Simulation summary

Task: estimate the DFT (r2SCAN) result for ordered Al0.375In0.125Ga0.5P0.75Sb0.25 (space group Pm, no. 6).
Answer: calculated density 4.080 g/cc, mean NN distance 2.410 angstrom, length of lattice vector a 6.962 angstrom, lattice parameter b 4.018 angstrom, c-axis lattice parameter 13.36 angstrom and lattice parameter β (conventional cell) 99.99 °

Task: estimate the DFT (PBEsol) result for Ag1 Au4 (space group C2/m, no. 12) (remark: without LO-TO splitting).
Answer: maximum zone-center phonon frequency (no LO-TO splitting) 147 cm^-1

Q: What does HSE12s give for Ni1 Pt2 Si4 (space group R-3m, no. 166)?
A: The theoretical energy gap is 0.00 eV.

Q: What does DFT (r2SCAN) give for an Ag atom occupying an Au lattice site (12-fold site) in Al1 Au5 Mg1 (space group P4/mmm, no. 123) (substitution level 1/20)?
A: The substitutional energy is 0.20 eV.